Simulation summary

- Na$_{2}$ScO$_{6}$Cl (space group R$\bar{3}$, no. 148): DFT (PBEsol) bulk modulus 138 GPa